Simulation summary

- GaSeS (P1): PBEsol hole effective mass (harmonic mean over directions) 1.511 mₑ, VRH shear modulus G 17.50 GPa, E_VRH 42.79 GPa, Voigt-Reuss-Hill Poisson ratio ν_VRH 0.222, polycrystalline longitudinal elastic wave velocity vl 3.343 km s⁻¹
- ordered GaSb2P2.5As0.5 (P3m1): PBEsol theoretical band gap 0.0 eV
- TaSn3Te8 (P-3m1): rev-vdW-DF2 ΔEf -0.1 eV/atom
- Ba2SrMgTe4 (P2/m): r²SCAN polycrystalline shear wave velocity 1.934 km s⁻¹, Debye temperature (elastic) 191.1 K
- CrCo2PtN (P4/mmm): HSE06 (remark: doubtful: it includes the strain energy of another functional's geometry) ΔEf -0.2 eV/atom
- AgZn2GaS4 (Aem2): MACE-MPA-0 (machine-learned potential) polycrystalline shear wave velocity 2.385 km s⁻¹, Debye temperature (elastic) 287.6 K
- ordered Ag2Si0.5Ge0.5S3 (Cm), pressurized to 6 GPa: r²SCAN unit cell dimension a 7.105 angstrom, unit-cell parameter b 10.94 angstrom, c-axis lattice parameter 6.049 angstrom, D_calc 5.126 g/cm^3, nearest-neighbor distance averaged over all atoms 2.219 angstrom, d_min(Ag–first shell) 2.408 angstrom
- HfTa2C (Cmmm), Cmmm order with 44% unlike pairs: RPA@r2SCAN total energy minus that of the Cmmm configuration in which 67% of pairs are unlike 143.0 meV/atom
- ordered In0.5Al0.5P0.5As0.5 (R3m): WC theoretical minimum direct band gap 0.648 eV
- Ag3P11 (Cm), +1% (100) biaxial strain: PBEsol absorption edge at α = 10 μm⁻¹ 1.669 eV, R(589 nm) 43.06 %, 589 nm refractive index 4.459, extinction coefficient k at 589 nm 1.236, 193 nm refractive index 1.672, extinction coefficient k at 193 nm 2.290
- BaSrCa2Zn4Ge4 (C2/m): SCAN (remark: doubtful: it includes the strain energy of another functional's geometry) ΔEf -0.6 eV/atom
- LiIn5S4Se4 (P-42m), +2% uniaxial strain along [110]: GW (G0W0 from HSE06) theoretical minimum direct band gap 2.428 eV